Simulation summary

Within PET-OMat-S (machine-learned potential), orthorhombic Fe2PtPd (space group Pmm2, No. 25) is found to have an average volume per atom of 13.9 Å3/atom.

Mo3CrN4 (space group C2/m) (at 15 GPa) was studied in DFT (PBEsol), where its average volume per atom equals 9.0 Å3/atom.

trigonal ordered Mg0.25Zn0.75O (space group P3m1, No. 156) (+0.5% biaxial strain in the (0001) plane) was studied in PET-OMat-S (machine-learned potential), where its average volume per atom equals 12.4 Å3/atom.

Within SevenNet-0 (machine-learned potential), monoclinic ordered HgSe0.4Te0.6 (space group C2, No. 5) (-3% biaxial strain in the (001) plane) is found to have an average volume per atom of 33.9 Å3/atom.

tetragonal ordered Mg0.5Zn0.5O (space group P-4m2, No. 115) (-1.5% biaxial strain in the (001) plane) was studied in optB88-vdW, where its average volume per atom equals 12.2 Å3/atom.

Within DFT (PBEsol), trigonal PdNiIn3 (space group P3m1, No. 156) (+0.75% uniaxial strain along [0001]) is found to have an average volume per atom of 18.6 Å3/atom.

monoclinic TaNbO5 (space group C2/m, No. 12) was studied in PBE+U, where its average volume per atom equals 14.1 Å3/atom.

Within GFN1-xTB (tight binding), SnZrNb2S8 (space group P3m1) (remark: doubtful: it relaxed to a cell whose proportions differ from the given one's by over 8%) is found to have an average volume per atom of 17.6 Å3/atom.